Calculated properties

| crystal | space group | system | theory | remark | result |
|---|---|---|---|---|---|
| wurtzite GaN | P63mc | Si on N's site, net spin 1 μB at charge +4 and 0 μB at charge +3, in a metastable form at charge +4 | r²SCAN | it has rearranged away from the named sites; one charge is never the lowest (negative U); the same atoms are lower as another defect; an unsure charge correction; this method missed its lab check | (4+/3+) thermodynamic transition level above the valence band edge 0.14 eV; (4+/3+) thermodynamic transition level below the conduction band edge 2.23 eV |
| bare amorphous HfO2 | - | reaction Hf* + TaCl5(g) → [1 Ta in Hf's place, with 1 Cl adsorbed]* + HfCl4(g) at a top Hf atom (originally bonded to 5 O), 1.19 nm² cell | rev-vdW-DF2//r2SCAN+rVV10 | not checked against measurements; one patch of a glass that a learned potential made | conversion reaction energy -1.06 eV |
| TiAl3 | I4/mmm | F trapped at a vacancy of Al, the lowest of the inequivalent Al sites, F next to 2 Ti and 2 Al, including the vacancy's formation, F taken from F2 gas, removed Al referred to the pure element | PBEsol on rescaled r2SCAN geometries | not checked against measurements | energy of solution ΔE_sol (ZPE not included) -0.54 eV; solution energy including r2SCAN zero-point energy -0.53 eV |
| electron-impact dissociative attachment of TiF3 gas forming TiF2 and F⁻ | - | - | ωB97M-V//ωB97X-D3(BJ) | not checked against measurements | thermodynamic threshold energy at 0 K 2.95 eV |
| cubic rocksalt (B1) AlN doped with zirconium on 18.8% of the cation sites, charge-balanced by vacancies on 6.25% of the cation sites | - | stress-free, Al36Zr9N48 SQS supercell, one configuration | PBEsol | the same calculation in HSE06 missed its lab check | calculated Eg (counting any defect levels) 1.6 eV |
| amorphous SiOCN (hydrogen content 11 at.%, cell composition Si40O40N18C10H14) | - | reaction Si-C + H2O → Si-OH + H-C of one molecule with one Si-C bond, initial state with the molecule next to the bond, one site chosen for a low-lying TS, bond length 1.98 Å, attacked Si neighbors: 3 O + 1 C, leaving C neighbors: 2 H + 2 Si, angles to the bond: 101°, 102°, 140° | r2SCAN+rVV10 | the glass is a bond-switching model | separation between the Si under attack and the departing C 2.06 Å; interatomic distance from the attacked Si center to the O of the reacting molecule 1.84 Å; distance between the O of the molecule and the transferred H 0.98 Å; distance between the leaving-group carbon and the transferring hydrogen 2.26 Å |
| aqueous [Cu(NH3)6]²⁺ | - | octahedral, doublet | ωB97M-V/SMD//B3LYP-D4 with 12 explicit outer waters | - | sum of IAO charges on the outer-shell water molecules 0.14 e |
| Y-substituted polar orthorhombic ZrO2 with Y on 6.25% of cation sites and 1.56% of the O sites vacant to compensate it | - | +1% biaxially strained (001) film, disorder represented by a single Zr30Y2O63 SQS, concerted polarization flip along the tetragonal pathway | HSE06 on r2SCAN+rVV10 geometries | the tetragonal structure is no minimum here, so the path may pass by others | calculated Eg (at the transition state) 5.2 eV |
| P6_3mc ZnO with a substitutional F_O concentration of 5.9×10²⁰ cm⁻³ (1.39% of O sites) | - | periodically doped with neutral impurities, r2SCAN cell parameters from before doping, excluding SOC | r²SCAN | the same calculation in HSE06 missed its lab check | calculated energy gap change of the dopant-free host with an equal number of excess electrons in a homogeneous neutralizing background -0.012 eV; blue shift of the absorption edge of the undoped host at the same electron concentration in jellium 0.947 eV; optical mass of the pristine host at the same free-electron density with compensating jellium 0.395 m₀; unscreened Drude plasma energy with the dopants replaced by jellium at the same free-electron density 1.43 eV |
| titanium aluminum nitride (TiAlN2) | I41/amd, no. 141 | F at a vacancy trap on the Ti sublattice | r2SCAN+rVV10 on rescaled r2SCAN geometries | not checked against measurements; the lone vacancy reconstructs, with one Al atom moved from its own site to a site of Ti | common logarithm of the vacancy content per matrix atom that puts half of the F in F–vacancy complexes at 100 °C -21.4; common logarithm of the vacancy content per matrix atom that puts half of the F in F–vacancy complexes at 400 °C -11.9; common logarithm of the vacancy content per matrix atom that puts half of the F in F–vacancy complexes at 800 °C -7.5 |
| gas-phase dissociation C2H5Br⁻ (in loosely held pieces) → CH2Br + CH3⁻ | - | parent molecule: bromoethane | ωB97M-V//ωB97X-D3(BJ) | not checked against measurements | energy change on dissociation at 0 K 4.28 eV |
| wurtzite GaN alloyed with Y at 8.33% of the cation sites | - | (0001) growth plane, +1% biaxial strain, disorder represented by a single quasi-random Ga44Y4N48 supercell | PBEsol | not checked against measurements | a-axis length 3.268 Å; cell parameter c 5.184 Å |
| intermetallic Al2Ti | Cmmm, no. 65 | (110)-oriented top face, current lying in the (110) plane and normal to [001], single-crystalline, specularity p = 0, a axis shorter than b | r2SCAN + a Boltzmann size-effect model | not checked against measurements; its bulk resistivity comes from a calculation that missed its lab check | 295 K resistivity of a 5 nm-thick film 41.0 μΩ·cm; 295 K resistivity of a 10 nm-thick film 29.1 μΩ·cm; 295 K resistivity of a 20 nm-thick film 22.6 μΩ·cm |
| gas-phase reaction SiEtCl3 → SiEtCl2 + Cl | - | - | r2SCAN-D4//PBE0-D3(BJ) | - | bond dissociation enthalpy at 298 K 455.5 kJ mol⁻¹ |
| single Mo atom on freestanding 1T-PtS2 monolayer with two S vacancies at nearest sites on opposite faces | - | most stable binding configuration | r2SCAN+rVV10 | a lower state that displaces an atom of the sheet isn't counted | out-of-plane distance from the center plane of the sheet 0.58 Å; Bader charge of Mo 1.27 e; local magnetic moment on the Mo atom from Hirshfeld partitioning 1.50 μB; M_tot 2 μB; closest Mo–S distance 2.27 Å; closest Mo–Pt distance 2.38 Å |
| Er-substituted polar orthorhombic ZrO2 with Er on 6.25% of cation sites and 1.56% of the O sites vacant to compensate it | - | (111) film, -2% biaxial strain, Zr30Er2O63 SQS cell, single domain, axis 1 = long axis, axis 3 ∥ P (fluorite reference) | r2SCAN+rVV10 | not checked against measurements | e33 piezoelectric coefficient -2.04 C/m2; e31 piezoelectric coefficient -0.78 C/m2; e32 piezoelectric coefficient -1.99 C/m2; e15 piezoelectric coefficient -0.07 C/m2; e24 piezoelectric coefficient 0.78 C/m2 |
| nitrogen-on-oxygen substitutional defect in InGaZnO4 (amorphous, low density, 5.53 g/cm³) | - | parent site O, CN = 4: Zn 1.98 Å, In 2.15 Å, In 2.40 Å, In 2.40 Å, Fermi level: CBM, references: ½N2, ½O2 | HSE06 | a learned potential made the glass; not checked against measurements, and a related check on crystals missed; one site in one model | formation energy of the defect in the +1 charge state 4.65 eV; formation energy of the defect in the -1 charge state 3.94 eV |
| splitting of CHCHCHCCH* into CHCHCH* and CHC* on the RuAl(100) surface with aluminum as the outermost layer | - | - | harmonic transition-state theory on rev-vdW-DF2 | this method missed its lab check on barriers | 200 °C forward rate constant, log10(k/s⁻¹) -1.1; 300 °C forward rate constant, log10(k/s⁻¹) 1.5; 400 °C forward rate constant, log10(k/s⁻¹) 3.3; log10 of the reverse reaction rate per site in s⁻¹ at unit coverages and 300 °C 5.3 |
| gas-phase reaction MnCp(CO)2(PF3) → MnCp(CO)2 + PF3 | - | - | a collision-limit estimate on CCSD(T)//PBE0-D3(BJ) | not checked against measurements; a ground state's spin is unsure | log10(k∞,max/s⁻¹) at 200 °C -4.7; log10(k∞,max/s⁻¹) at 300 °C -0.3; log10(k∞,max/s⁻¹) at 400 °C 2.8 |
| single-silanol-terminated (101) surface of α-cristobalite SiO2 with a hydroxyl density of 4.9 nm⁻² | - | etch step (*CH2)SiF2(CH3) + HCl(g) → *CH3 + SiClF2(CH3)(g) (HCl breaking the last Si-C back bond), simulation cell of 1.63 nm² | transition-state theory on RPBE//r2SCAN+rVV10 | r2SCAN+rVV10 missed its lab check on barriers | log10 reaction rate (s⁻¹ per free site, from gas, 1 Torr, 25 °C) -29.5; log10 reaction rate (s⁻¹ per free site, from gas, 1 Torr, 250 °C) -15.8; log10 reaction rate (s⁻¹ per free site, from gas, 1 Torr, 600 °C) -8.4 |
| gas-phase dissociative electron attachment e⁻ + In(CH2tBu)Cl2 → InCl2 + CH2tBu⁻ | - | - | B2GP-PLYP-D3(BJ)//ωB97X-D3(BJ) | not checked against measurements | thermodynamic threshold energy at 0 K 2.63 eV |
| amorphous In2O3 | - | In atom (bonded to 5 O; to 6 O without the defect; 2.59 Å from the defect) at an O vacancy (charge +2; the missing O was bonded to 4 In; nearest metals In at 2.5 Å, In at 2.6 Å, In at 2.6 Å, In at 2.8 Å and In at 3.3 Å) | r²SCAN | not checked against measurements; a learned potential made the glass; without the cell's charged background, about 0.2 eV higher per unit of positive charge; with the core hole its sign may differ | In 1s XPS binding energy shift (initial-state approximation) referenced to the mean of all In sites in the defect-free film -0.11 eV; defect-induced initial-state shift in the In 1s binding energy of the same atom 0.08 eV |
| fragmentation of a free Ni(OAc) molecule into Ni⁺ + OAc⁻ by inelastic electron scattering | - | - | PBE0-D3(BJ)//ωB97X-D3(BJ) | not checked against measurements | thermodynamic threshold energy at 0 K 8.54 eV |
| elementary step H2* → 2 H* on the Si termination of tetragonal MoSi2(112) at a precoverage of 9.7 H nm⁻² | - | in-plane cell area 1.24 nm² | harmonic transition-state theory on optB88-vdW//rev-vdW-DF2 | the same calculation in rev-vdW-DF2 missed its lab check on clean surfaces' barriers; the barrier may be too high, as the path starts above the reactants' lowest state; the surface itself rearranges; the layer rearranges into a higher form than its reference, and a lower one may exist; DFT didn't follow the whole path | 200 °C forward rate constant, log10(k/s⁻¹) -4.1; 300 °C forward rate constant, log10(k/s⁻¹) -1.6; 400 °C forward rate constant, log10(k/s⁻¹) 0.1; log10 of the reactive uptake coefficient at 300 °C, excluding site blocking by the layer -12.8 |
| the gas-phase dissociative ionization e⁻ + [CuF]2 → CuF⁺ + CuF + 2 e⁻ | - | - | ωB97M-V//ωB97X-D3(BJ) | not checked against measurements; unsure, as CCSD(T) disagrees | thermodynamic threshold energy at 0 K 12.13 eV |
| an isolated pair of neutral Mo and Sb atoms | - | lowest electronic state found, relative to the separate atoms | scalar-relativistic MP2 | not checked against measurements | interaction potential at an internuclear distance of 1.4 Å 49.03 eV; interaction potential at an internuclear distance of 1.5 Å 32.61 eV; interaction potential at an internuclear distance of 1.8 Å 7.858 eV; interaction potential at an internuclear distance of 2 Å 1.862 eV; interaction potential at an internuclear distance of 2.2 Å -0.521 eV; interaction potential at an internuclear distance of 2.4 Å -1.357 eV |
| 4H-SiC | P63mc | Mg on Si's site next to N on C's site, 4H polytype, charge -1, Cs symmetry, local vibrational mode: the highest of 2, in a phonon gap | r²SCAN | - | KE(defect N)/KE(mode) 0.55; fraction of the mode's kinetic energy on a Si atom 1.82 Å from the defect's N atom (larger fraction of 2 such atoms) 0.08; kinetic energy fraction of the mode localized on the smaller contributor of the 2 Si neighbors at 1.82 Å from the defect N 0.07; angle of the mode eigenvector to the crystallographic c axis at the defect's nitrogen atom 88 deg |
| surface reaction CH2CCHC(ads) → CH2CCC(ads) + H(ads) on ScSi(010) with mixed Sc/Si termination (c < a < b) | - | - | rev-vdW-DF2 | this method missed its lab check | activation energy from the adsorbed reactant 1.13 eV |
| a parallel bilayer of HfS2 on GaS sliding from AbbA BcA to AbbA CaB stacking | - | sites lettered from the bottom, anions in capitals, strained to a common lattice | r2SCAN+rVV10 | not checked against measurements | cell parameter a 3.600 Å; biaxial strain in the GaS layer 0.67 %; biaxial strain in the HfS2 layer -0.74 %; change in the electrostatic potential offset (upper vacuum plateau minus lower) 48.9 mV; 2D ferroelectric polarization (half the magnitude of the out-of-plane dipole change per area on switching) 0.216 pC/m; interlayer binding energy (in AbbA BcA stacking) 16.36 meV/Å² |
| (0001) surface of wurtzite CoO bearing 5.7 bridging OH groups per square nanometre, representing cobalt native oxide | - | reaction [C4H9S]* + MoCl5 → Cl* + [C4H9S]MoCl4 at a full inhibitor layer of butanethiol (bound by BuSH + OH* → C4H9S* + H2O; 5.7 per nm²), A = 1.40 nm² per cell | r2SCAN+rVV10 | not checked against measurements; other bonds change too; the separated products may be too high | reaction energy from the separated reactants to the separated products -0.36 eV |
| MFM capacitor of tetragonal (P4mm) BaTiO3 (001) with its Ir-terminated IrAl(001) top and bottom electrodes shorted | - | 16 cation planes thick, ending in TiO2 below and BaO above, CsCl-type IrAl strained to fit the film, abrupt single-domain model, polarized away from the top interface | r2SCAN+rVV10 | not checked against measurements | bulk ⟨Δz⟩ (mean out-of-plane polar cation–anion offset) 0.14 Å |
| hydroxylated anatase TiO2(001), with 4.7 terminal OH per nm² | - | reaction O-H* + (O)2Ti(OiPr)2* → (O)3Ti(OiPr)* + iPrOH (later ligand exchange; following O-H* + Ti(OiPr)4 → O-Ti(OiPr)3* + iPrOH and then O-H* + O-Ti(OiPr)3* → (O)2Ti(OiPr)2* + iPrOH; the grafted Ti is bonded to two O of the surface), 1.28 nm² cell | ωB97M-V//r2SCAN+rVV10 | not checked against measurements; may be largely strain | reaction energy ΔEr to the isolated products 1.02 eV; ΔE_rxn (adsorbed products, before desorption) 0.37 eV; energy cost of desorbing the gaseous product from the surface 0.65 eV |